First-principles data

## a-Si3N4 with 4.3 NH2/nm² and 4.3 NH/nm², reaction Ru(tmm)(CO)3 → Ru(tmm)(CO)2* + CO (Ru(tmm)(CO)3 = tricarbonyl(trimethylenemethane)ruthenium) at a full inhibitor layer of 2,2,6,6-tetramethyl-3,5-heptanedione (enol) (bound by Hthd + NH2* → C11H19O2* + NH3; 1.7 per nm²), less one molecule per cell,, at a gas pressure of 10 Pa, in a 1.16 nm² simulation cell
transition-state theory on ωB97M-V//r²SCAN+rVV10 results
remark: not checked against measurements; its edge-sharing tetrahedra may be unusually reactive; one patch of a glass that a learned potential made; the reference layer relaxed to a lower form; the slab has a lower form; with estimated vibrations
log10 of the net turnover frequency in s⁻¹ at 150 °C, neglecting competing reactions: -10.7
log10 of the net turnover frequency in s⁻¹ at 250 °C, neglecting competing reactions: -8.7
log10 of the net turnover frequency in s⁻¹ at 350 °C, neglecting competing reactions: -7.3

## methylated amorphous SiO2 (a model of SiOCH), with 2.8 Si-CH3 and 1.4 OH per nm², reaction O-[C3H9Si]* + Ta(NtBu)(NMe2)3 → O-Ta(NtBu)(NMe2)2* + [C3H9Si]NMe2 (Ta(NtBu)(NMe2)3 = (tert-butylimido)tris(dimethylamido)tantalum) at a full inhibitor layer of (dimethylamino)trimethylsilane (bound by SiMe3(NMe2) + H* → SiC3H9* + C2H7N; 0.7 per nm²), 1.45 nm² cell, gas at 10 Pa
transition-state theory on ωB97M-V//r²SCAN+rVV10 results
remark: not checked against measurements; from a constrained structure, not a true saddle; one patch of a glass that a learned potential made; the slab may have a lower form; with estimated vibrations
log10 of the net turnover frequency in s⁻¹ at 150 °C, neglecting competing reactions: -11.2
log10 of the net turnover frequency in s⁻¹ at 250 °C, neglecting competing reactions: -9.7
log10 of the net turnover frequency in s⁻¹ at 350 °C, neglecting competing reactions: -8.6